## monoclinic Ag-Cu-Al compound AgCuAl₂ (space group Cm)
hybrid DFT (HSE06) results
computed band gap: 0.00 eV

## tetragonal Ti-Pt-Ni compound TiPtNi₂ (space group P4/mmm)
SOGGA results
resistivity times mean free path, ρλ (mean over directions): 36.04 10⁻¹⁶ Ω m²
resistivity times mean free path, ρλ (in the basal plane): 33.06 10⁻¹⁶ Ω m²
resistivity times mean free path, ρλ (along c): 43.98 10⁻¹⁶ Ω m²
Poisson's ratio (Hill average): 0.277
longitudinal speed of sound in a polycrystal: 5.798 km/s
transverse speed of sound in a polycrystal: 3.221 km/s

## Mg4Se3Te (space group Cm)
DFT-PBEsol results
volume: 27.8 Å³ per atom

## Ni2Al (space group Cmc21)
r2SCAN-L results
density of states within about 0.2 eV of the Fermi level: 0.753 states/eV per atom

## tetragonal tantalum aluminum germanide Ta₄AlGe (space group I422)
DFT (LDA) results
volume: 16.2 Å³ per atom

## monoclinic K₃GeSe₃ (space group C2/m), -1.2% isotropic strain within the (010) plane
DFT (r2SCAN) results
static permittivity: 8.1

## NaTlTe2 (space group R-3m)
hybrid DFT (HSE06) results
computed band gap: 0.00 eV

## monoclinic calcium indium arsenide Ca₃In₂As₄ (space group C2/m)
SOGGA11 results
mean electron mass: 0.33 electron masses